Calculated properties

Formula  Symmetry  System  Theory  Remark  Result
Sc-terminated ScSi(010) slab with N substituted at one Sc site 4.8 Å below the surface  -  c shortest, b longest axis, N relaxes away from the substitutional position  RPBE on rescaled rev-vdW-DF2 geometries  the same calculation in rev-vdW-DF2 missed its lab check on pure metals; run without spin, though it may be magnetic; metastable, as the impurity lies lower away from the site  substitution energy (N taken from gaseous NH3 minus 3/2 H2, Sc returned to solid Sc) 3.88 eV
the reaction SiCl2CH2CHCH2* → SiClCH2CHCH2* + Cl* on Co/Si-terminated CoSi2(110)  -  -  optB88-vdW//rev-vdW-DF2  the same calculation in rev-vdW-DF2 missed its lab check  activation barrier from the adsorbed reactant 0.14 eV
amorphous Ga-Zn oxide (Ga:Zn = 5:1)  -  O atom (bonded to 3 Ga; 3.52 Å from the defect) at an O vacancy holding one H (charge -1; as H on metal; the missing O was bonded to 3 Ga; nearest metals Ga at 1.6 Å, Ga at 1.7 Å, Ga at 2.2 Å, Ga at 3.2 Å and Ga at 3.3 Å)  LAK on r2SCAN geometries  such values missed their lab check; a learned potential made the glass; metals trap two of the electrons  quadrupole coupling C_Q of ¹⁷O 5.77 MHz
adsorbate-free Mo (110) facet  -  Si atom (bonded to 2 H, and to 4 Mo of the surface) of intact adsorbed SiH2, coverage 0.89 × 10¹⁴ cm⁻²  r2SCAN+rVV10  at best metastable, as a reacted form is lower  shortest bond length Si-H 1.49 Å; longest bond length Si-H 1.71 Å; shortest bond length Si-Mo (to the surface) 2.47 Å; longest bond length Si-Mo (to the surface) 2.93 Å; height above the adsorbate-free surface's top heavy atom 1.9 Å
amorphous 2:3:1 indium-gallium-zinc oxide  -  Ga atom (bonded to 5 O; 3.75 Å from the defect) at an O vacancy (charge +2; the missing O was bonded to 1 In and 2 Ga; nearest metals In at 2.0 Å, Ga at 2.3 Å, Ga at 2.5 Å, Ga at 3.5 Å and Ga at 3.7 Å)  HSE06 on r2SCAN geometries  such values missed their lab check; a learned potential made the glass; includes a lasting rearrangement of the glass  quadrupole coupling C_Q of ⁷¹Ga 30.1 MHz
breaking of the Si-O bond in a cluster model of SiO₂, SiF₃-OSiH₃, on reaction with F⁻ in the aqueous phase  -  4 additional explicit H₂O, etchant at 1 mol L⁻¹, associative reaction path  LC-ωPBE-D3(BJ)/SMD//B3LYP-D4  this method missed its lab check; no saddle was found, so a constrained structure stands in for it  Gibbs energy of the first transition state relative to the separated reactants (Si-F forms, 25 °C) 27.8 kJ/mol
InGaZnO₄ (amorphous, low density, 4.75 g/cm³)  -  O atom (neighbours In at 2.05 Å (which has 4 O), In at 2.08 Å (5 O), In at 2.12 Å (6 O)), undefected host, quenched structure no. 8, broadening width 1 eV, energies corrected to reproduce the experimental peak in ZnO  r2SCAN with half a core hole  not checked against measurements; a learned potential made the glass  peak cross-section of the O K-edge absorption (1st of 3 peaks) 0.80 Mb; peak cross-section of the O K-edge absorption (2nd of 3 peaks) 1.04 Mb; peak cross-section of the O K-edge absorption (3rd of 3 peaks) 0.61 Mb
amorphous In-Ga-Zn oxide (In:Ga:Zn = 3:1:1)  -  O atom (bonded to 3 In and 1 Zn at 1.99 to 2.21 Å), defect-free, quenched sample 7  LAK on r2SCAN geometries  such values missed their lab check; a learned potential made the glass  quadrupole coupling C_Q of ¹⁷O -1.62 MHz
regular aluminum–tin bond near the interface of amorphous Al₂O₃ on SnO(001)  -  0.7 Å into the SnO from interface 1, total charge 0, reaction: Al-Sn + HF → Al-F + H-Sn  r2SCAN+rVV10 + transition-state theory with a kT/h prefactor  one path at one site in one model; may include a change elsewhere in the stack; more than one step, with one saddle converged; not checked against measurements  log10 of the zero-point-corrected forward rate per second (at 125 °C) -6.5; log10 of the zero-point-corrected forward rate per second (at 400 °C) 1.7
SiHI2 adsorbed on Si-terminated PtSi(011) (axes b < a < c) precovered with 3.8 CH3 per nm²  -  surface cell area 1.58 nm²  r2SCAN+rVV10//rev-vdW-DF2  the same calculation in rev-vdW-DF2 missed its lab check on clean surfaces  formation energy (against HI(g), SiH4(g) and H2(g)) -2.87 eV; change in adsorption energy from the clean surface (positive if weaker) -0.01 eV
single Co atom adsorbed on a pseudomorphic Rh bilayer on Ir(111)  -  -  RPBE  the same calculation in r2SCAN+rVV10 missed its lab check on metal adatoms; the added element's arrangement is assumed  adsorption energy from the free atom (negative if bound) -3.392 eV
ordered Ga₀.₅Al₀.₅Sb  P4̄m2  chromium at the gallium position, ordered alloy, elemental reference states for all atomic chemical potentials  hybrid DFT (HSE06)  a hybrid suits this metal reservoir poorly; not checked against measurements  formation energy with Fermi level in mid gap 1.42 eV; most stable charge with Fermi level in mid gap -1 e; formation energy with Fermi level at valence band top (charge 0) 1.60 eV; formation energy with Fermi level at valence band top (charge -1) 1.96 eV; formation energy with Fermi level at valence band top (charge -2) 3.01 eV
amorphous-phase Zn₂SiO₄  -  reaction Si-O + NH3 → Si-NH2 + H-O of one molecule with one Si-O bond, at a 1.63 Å scissile bond chosen as representative, where the attacked silicon has 4 O ligands and the leaving oxygen binds 1 Si and 2 Zn at 124° and 129° to the bond  transition-state theory on r2SCAN+rVV10  not checked against measurements; a learned potential made the glass; other bonds change too; the search is unsure in glasses with a metal; includes the molecule's move from another atom, where it may react more easily; the attacked bond doesn't fully break; no tunnelling or back reaction  log10 of the rate constant in s⁻¹ (once the molecule is beside the bond, 400 °C) 1.1; log10 of the rate constant in s⁻¹ (once the molecule is beside the bond, 900 °C) 6.1
a free-standing (111) film of 5 cation layers cut from rhombohedral (R3) HfO2  -  indexed on a 5.1 × 5.1 × 5.1 Å cell, with 4 H2O taken up on each face per 44 Å² cell, faces named by its polarization as cut  r2SCAN on r2SCAN+rVV10 geometries  not checked against measurements; the film left that phase as it relaxed, and what it became depends on the search; some molecules are loosely bound and turn easily; sensitive to the arrangement of H  vacuum level at the polarization's positive face minus that at its negative face 0.73 eV
diamond cubic silicon  Fd3̄m  complex of a substitutional aluminum atom and carbon in an interstitial position, total spin moment of 1 μB in the 0 charge state and 0 μB in the -1 charge state, with a metastable structure in the -1 charge state  hybrid DFT (HSE06)  such values missed their lab check  relaxation energy (charge 0, from the geometry of charge -1) 0.10 eV; Huang Rhys factor (charge 0, from the geometry of charge -1) 3.0; effective phonon energy (charge 0, along the 0/-1 configuration coordinate) 31 meV; relaxation energy (charge -1, from the geometry of charge 0) 0.10 eV; Huang Rhys factor (charge -1, from the geometry of charge 0) 2.9; effective phonon energy (charge -1, along the 0/-1 configuration coordinate) 33 meV
fluorinated m-ZrO₂(1̄11) at 18.0 F/nm²  -  etch step *ZrF4 + *O + HF(g) + HF(g) → *ZrF4-F + *O-H + HF(g) (HF splitting its H-F bond over ZrF4 and O, with a second HF as the proton's relay), Zr site with starting neighbours O 1.97, O 1.99, O 2.24, F 2.02, F 2.07, F 2.16, F 2.36 Å, cell area 1.33 nm²  HSE06-D3(BJ)//r2SCAN+rVV10  the surface is metastable, as it has a lower form  lowest unoccupied level of the slab (after the step, with any gaseous product gone, relative to vacuum) -4.86 eV
Al₀.₆₇Sc₀.₃₃N in the flat-layer P6_3/mmc-type hexagonal structure (planarity imposed), with Ca on 8.33% and Hf on 8.33% of cation sites  -  0 GPa, Al₂₄Sc₁₆Hf₄Ca₄N₄₈ quasirandom supercell, single configuration  HSE06 on r2SCAN+rVV10 geometries  this method missed its lab check  computed band gap (counting any defect levels) 2.20 eV
Ti  P63/mmc  P migration by the interstitial mechanism  DFT (r2SCAN)  not checked against measurements; reaching this path from the most stable site may cost more  migration barrier for diffusion in three dimensions (without zero-point energy) 1.07 eV; migration barrier for diffusion in three dimensions (with zero-point energy) 1.05 eV
HCOOH* dissociation to COOH* + H* on CO/Ru(101̄5) with 8.9 CO species/nm²  -  surface cell area 1.35 nm²  optB88-vdW//rev-vdW-DF2  the same calculation in rev-vdW-DF2 missed its lab check on clean surfaces' barriers; the barrier may be too high, as the path starts above the reactants' lowest state; the layer rearranges into a higher form than its reference, and a lower one may exist; the search may have missed a lower arrangement of the layer; the clean surface's value is doubtful  energy of the transition state less that on the clean surface, both relative to the gas 0.84 eV
α-PbO2-type TiO2 with 1 Ga for Ti and 1 Sb for Ti in 16 formula units  -  lowest arrangement found, stress-free  DFT (PBEsol)  the same calculation in r2SCAN+rVV10 missed its lab check; these methods wrongly put other TiO2 phases below rutile; the α-PbO2-type cell's phonons weren't tested  energy relative to the rutile phase -11.1 meV per formula unit
a 3-atom Zn cluster on monolayer 1T-HfS2  -  unreacted with the surface  DFT (PBEsol)  the same calculation in r2SCAN+rVV10 missed its lab check; the flat form isn't level  energy of the heaped or upright form less the flat-lying form 0.91 eV
bare RuAl(110)  -  ordered monolayer of the phosphonic acid C12H11O3P (R-PO(OH)2 → RPO3H* + ½ H2, R = biphenyl-4-yl), 3.99 molecules per nm², 2 per cell  rev-vdW-DF2  this kind of calculation missed its lab check; r2SCAN+rVV10's magnetism here may be an artefact  monolayer thickness (from the uncoated surface's top atom to the molecules', not counting H) 11.4 Å
aqueous hydrolysis of the Si-O bond of SiF₃-OSi(NH₂)₃ (SiON cluster model) assisted by H₃PO₄  -  3 additional explicit H₂O, etchant at 1 mol L⁻¹, alternative pathway (associative) rather than the lowest found  LC-ωPBE-D3(BJ)/SMD//B3LYP-D4  this method missed its lab check; rough, as a constrained structure stands in for a saddle  Gibbs energy barrier at 25 °C (largest rise from the reactants or any minimum reached first) 43.5 kJ/mol
protonolysis reaction In(CH₃)₃ + CH₃CH(CH₃)OH → In(CH₃CH(CH₃)O)(CH₃)₂ + CH₄ in the gas phase  -  -  PW6B95-D3(BJ)//ωB97X-D3(BJ)  -  reaction enthalpy at 298 K -75.1 kJ/mol
corundum (alumina)  -  complex of calcium at the aluminum position and zirconium at the aluminum position, net charge +2, spin quantum number 1, approx. C1 local symmetry  DD-PBE0 on HSE06 geometries  -  net spin on all the Al atoms -0.04 electrons; net spin on all the Ca atoms 0.03 electrons; net spin on all the O atoms 2.01 electrons; net spin on all the Zr atoms 0.00 electrons
MgO(100), initially bare, with O swapped for 2 Cl at 0.7 nm⁻²  -  recoil ejection of MgCl from the surface, outward normal recoil on the MgCl moiety as a whole, bridging ligands shared with neighbours included, surface coordination 4 Mg-O/3 Cl-Mg, Mg 2.45 Å down from the highest atom, 1.41 nm² surface cell, 0 K  r2SCAN molecular dynamics  not checked against measurements  outward kinetic energy left to the MgCl once it has escaped (estimated after a recoil of 15.18 eV) 0.19 eV
H transfer from adsorbed HN(CH₃)₂ to the Ni/Si-terminated NiSi(010) surface (unit cell with b < a < c) to give N(CH₃)₂* and H*  -  -  r2SCAN+rVV10//rev-vdW-DF2  the same calculation in rev-vdW-DF2 missed its lab check  activation barrier from the adsorbed reactant 0.60 eV; energy of the transition state relative to the gas-phase reactant -1.08 eV
Au(111) (clean surface)  -  ordered monolayer of the amine C18H39N (R-NH2 → RNH2*, R = octadecyl), 2-molecule cell, 3.92 molecules/nm²  optB88-vdW on rev-vdW-DF2 geometries  this kind of calculation missed its lab check; such changes were mostly too negative; noisy by about 0.05 eV; without the herringbone reconstruction; not every molecule is bonded to the surface  change in work function on coating -2.07 eV
one B atom on free-standing pristine monolayer 1H-MoS2  -  -  rev-vdW-DF2 on r2SCAN+rVV10 geometries  r2SCAN+rVV10 missed the one such barrier measured; the top may be in a higher spin state; only between two bound sites, not for getting free; the top is a crossing of two spin states, not a saddle; partly strain, at r2SCAN+rVV10's lattice constant  barrier to pass through the sheet from where it lands 0.72 eV
4H-SiC  P63mc  Ca on Si's site, 4H polytype, charge +1, spin 3/2, on the quasi-cubic site of Si, about Cs symmetry  hybrid DFT (HSE06)  such values missed their lab check; a state with opposed spins is lower; the ground state is unsure; not corrected for spin contamination; values under 150 MHz may be the supercell's; D's sign means little  zero-field splitting D (spin-spin part only) -271 MHz; size of the zero-field splitting E (spin-spin part only) 79 MHz
(101̄0) surface of α-quartz SiO₂ bearing 7.6 vicinal silanols per nm²  -  band of the rock of CH3 bonded to Si (mixed with the antisymmetric Si-C stretch of CH3 bonded to Si; motion of the slab's own bonds; the 3rd highest in wavenumber of 3 such; 2 modes per cell) at the reacting site after the step O-H* + SiMe3(NMe2) → O-SiMe3* + HNMe2, cell area 1.3 nm²  r2SCAN+rVV10  such values missed their lab check in r2SCAN+rVV10; the product may have lower forms; less sure, as it couples to atoms that were held  harmonic wavenumber of the band's lowest mode 669 cm-1; harmonic wavenumber of the band's highest mode 695 cm-1
Si/Sn co-substituted ZrO₂ (monoclinic, P21/c) with cation fractions of 3.12% and 3.12%, respectively  -  0 GPa, Zr₃₀SiSnO₆₄ quasirandom supercell, single configuration  DFT (PBEsol)  not checked against measurements  mean optical permittivity 5.22